r2SCAN+rVV10//rev-vdW-DF2 gives the HBr adsorbate on a tetragonal MoSi2(112) slab with Si termination and a pre-existing Br adlayer of 6.5 atoms nm⁻² (supercell area of 1.24 nm²) (remark: the same calculation in rev-vdW-DF2 missed its lab check on clean surfaces; the surface itself rearranges; the layer has a lower arrangement that the search missed) a surface binding energy of the adsorbate, Eb (negative if bound) of -0.24 eV and an E_ads − E_ads(clean surface), positive if weaker of 0.07 eV.

rev-vdW-DF2//r2SCAN+rVV10 predicts that SiMe3Cl adsorbed on GaN(10-10), with one F on each top Ga and one H on each top N (undissociated, 1.01 molecules/nm²) (remark: not checked against measurements; at best metastable, as a reacted form is lower in r2SCAN+rVV10) has an adsorption energy, negative when adsorption is favourable of -0.55 eV.

r2SCAN+rVV10//rev-vdW-DF2 predicts that atomic Cl adsorbed on Si-terminated MnP-type RhSi(011) (axes b < a < c) precovered with 4.4 CH2CHCH2 per nm² (supercell area of 1.58 nm²) (remark: the same calculation in rev-vdW-DF2 missed its lab check on clean surfaces; the layer rearranges into a higher form than its reference, and a lower one may exist) has a surface binding energy of the adsorbate, Eb (negative if bound) of -3.00 eV and an E_ads − E_ads(clean surface), positive if weaker of 0.73 eV.

ωB97M-V//r2SCAN+rVV10 predicts that NF3 on OH/H-terminated Ge(100)-(2×1), one of each per dimer, with the OH groups all on one side of the dimer row (undissociated, 0.78 molecules/nm²) (remark: not checked against measurements; at best metastable, as a reacted form is lower in r2SCAN+rVV10) has an adsorption energy, negative when adsorption is favourable of -0.23 eV.

r2SCAN+rVV10//rev-vdW-DF2 gives AlH(CH3)2 adsorbed on Al-terminated θ-CuAl2(001) precovered with 3.8 (Cp) per nm² (supercell area of 1.83 nm²) (remark: the same calculation in rev-vdW-DF2 missed its lab check on clean surfaces; the surface itself rearranges; an adsorbed state may be short-lived; the search may have missed a lower arrangement of the layer) a surface binding energy of the adsorbate, Eb (negative if bound) of -0.92 eV.

optB88-vdW//rev-vdW-DF2 predicts that Rh(Me-amd)(CO)2 adsorbed on Rh(111) precovered with 10.2 O per nm² (1.57 nm² cell, Me-amd: N,N'-dimethylacetamidinate) (remark: the same calculation in rev-vdW-DF2 missed its lab check on clean surfaces) has a surface binding energy of the adsorbate, Eb (negative if bound) of -1.95 eV.

RPBE//rev-vdW-DF2 predicts that Si3H8 on Cl-precovered (7.2 Cl/nm²) Ru/Si-terminated CsCl-type RuSi(110) (supercell area of 0.97 nm²) (remark: the same calculation in rev-vdW-DF2 missed its lab check on clean surfaces; the surface itself rearranges; the layer rearranges into a higher form than its reference, and a lower one may exist; it may split as it lands) has a surface binding energy of the adsorbate, Eb (negative if bound) of -0.41 eV.

RPBE//rev-vdW-DF2 predicts that Si2H6 on the (321) surface of molybdenum precovered with 5.4 iodine atoms per nm² (supercell area of 1.11 nm²) (remark: the same calculation in rev-vdW-DF2 missed its lab check on clean surfaces; the layer rearranges into a higher form than its reference, and a lower one may exist; an adsorbed state may be short-lived; it may split as it lands) has a surface binding energy of the adsorbate, Eb (negative if bound) of 0.45 eV and an E_ads − E_ads(clean surface), positive if weaker of 2.32 eV.

rev-vdW-DF2 predicts that I adatom on Al-precovered (17.2 per nm²), Al-terminated Al3Ta(110) (supercell area of 1.4 nm²) (remark: this method missed its lab check on clean surfaces) has a surface binding energy of the adsorbate, Eb (negative if bound) of -2.71 eV and an E_ads − E_ads(clean surface), positive if weaker of 0.18 eV.

ωB97M-V//r2SCAN+rVV10 predicts that SiH3(NMe2) adsorbed on amorphous Si3N4 with 4.3 F and 4.3 NH per nm² (undissociated, 0.86 molecules/nm²) (remark: not checked against measurements; one small patch, and a learned potential made the glass; the surface is metastable, as it has a lower form) has an adsorption energy, negative when adsorption is favourable of -0.71 eV.

rev-vdW-DF2 predicts that Ni(Me-amd)2 adsorbed on Al/Ni-terminated NiAl(110) precovered with 1.8 CH3CH(CH2)CH3 per nm² (1.64 nm² cell, Me-amd: N,N'-dimethylacetamidinate) (remark: this method missed its lab check on clean surfaces) has a surface binding energy of the adsorbate, Eb (negative if bound) of -3.35 eV and an E_ads − E_ads(clean surface), positive if weaker of -0.02 eV.

RPBE-D3//r2SCAN+rVV10 gives BuSH adsorbed on bare monoclinic HfO2(-111) (coverage 0.76 per nm², intact) (remark: not checked against measurements) an adsorption energy, negative when adsorption is favourable of -1.15 eV.

r2SCAN+rVV10 predicts that CoCp2 adsorbed on bare GaAs(110) (undissociated, 0.74 molecules/nm²) (remark: this method missed its lab check) has an adsorption energy, negative when adsorption is favourable of -1.04 eV.

rev-vdW-DF2 gives SiHCl3 on the Ni-terminated (100) surface of δ-Ni2Si (axes b < a < c) bearing 5.7 CO species per nm² (supercell area of 1.05 nm²) (remark: this method missed its lab check on clean surfaces; the layer rearranges into a higher form than its reference, and a lower one may exist; it may split as it lands) a surface binding energy of the adsorbate, Eb (negative if bound) of -0.60 eV.

rev-vdW-DF2 gives AlH(CH3)2 on Al/Sc-terminated Al3Sc(111) in the presence of preadsorbed chlorine (8.6 × 10¹⁴ atoms/cm²) (supercell area of 1.16 nm²) (remark: this method missed its lab check on clean surfaces) a surface binding energy of the adsorbate, Eb (negative if bound) of -1.29 eV.

ωB97M-V//r2SCAN+rVV10 predicts that SiMe3(NMe2) adsorbed on bare GaP(110) (coverage 0.80 per nm², intact) (remark: the same calculation in r2SCAN+rVV10 missed its lab check) has an adsorption energy, negative when adsorption is favourable of -1.22 eV.

rev-vdW-DF2 predicts that Co(CO)4 on CH3-covered, Si-terminated CoSi2(111) (CH3 coverage 5.4 nm⁻²) (supercell area of 1.12 nm²) (remark: this method missed its lab check on clean surfaces; the surface itself rearranges) has a surface binding energy of the adsorbate, Eb (negative if bound) of -1.97 eV and an E_ads − E_ads(clean surface), positive if weaker of -0.08 eV.

r2SCAN+rVV10//rev-vdW-DF2 predicts that AlH2(MeCp) adsorbed on Al-terminated D023-ZrAl3(110) (remark: the same calculation in rev-vdW-DF2 missed its lab check) has a surface binding energy of the adsorbate, Eb (negative if bound) of -2.75 eV and a formation energy with Al(s), CH4(g) and H2(g) as reference states of 5.20 eV.

optB88-vdW gives adsorbed WCl5 on the clean (001) surface of C54-TiSi2 (undissociated, 0.64 molecules/nm²) (remark: not checked against measurements; the thin slab distorts; the surface is metastable, as it has a lower form; at best metastable, as a reacted form is lower in r2SCAN+rVV10) an adsorption energy, negative when adsorption is favourable of -6.43 eV.

rev-vdW-DF2//r2SCAN+rVV10 predicts that Ta(NtBu)(NEt2)3 adsorbed on fluorinated rutile SnO2(110), with 4.7 terminal F and 4.7 bridging F per nm² (undissociated, 0.58 molecules/nm²) (remark: not checked against measurements; the gap nearly closes, so it's sensitive to the cell and method; depends on the slab's thickness) has an adsorption energy, negative when adsorption is favourable of -2.79 eV.

optB88-vdW//rev-vdW-DF2 gives Si3H8 on silicon-terminated tetragonal WSi2(112) with a pre-existing N(CH3)2 coverage of 4.0 per nm² (supercell area of 1.24 nm²) (remark: the same calculation in rev-vdW-DF2 missed its lab check on clean surfaces) a surface binding energy of the adsorbate, Eb (negative if bound) of -0.60 eV and an E_ads − E_ads(clean surface), positive if weaker of 0.04 eV.

RPBE//rev-vdW-DF2 predicts that atomic I adsorbed on Ir(111) precovered with 1.9 (EtCp) per nm² (1.61 nm² cell) (remark: the same calculation in rev-vdW-DF2 missed its lab check on clean surfaces) has a surface binding energy of the adsorbate, Eb (negative if bound) of -2.01 eV.

r2SCAN+rVV10//rev-vdW-DF2 predicts that AlCl/RuAl(110) with mixed Al/Ru termination (remark: the same calculation in rev-vdW-DF2 missed its lab check; the slab's lower magnetic state isn't used) has a surface binding energy of the adsorbate, Eb (negative if bound) of -3.54 eV and a formation energy with Al(s), HCl(g) and H2(g) as reference states of -2.77 eV.

rev-vdW-DF2 gives Ni(Me-amd)2 adsorbed on Ni/Si-terminated NiSi(111) precovered with 7.8 Ni per nm² (1.54 nm² cell, Me-amd: N,N'-dimethylacetamidinate) (remark: this method missed its lab check on clean surfaces; the surface itself rearranges) a surface binding energy of the adsorbate, Eb (negative if bound) of -4.75 eV and an E_ads − E_ads(clean surface), positive if weaker of 0.12 eV.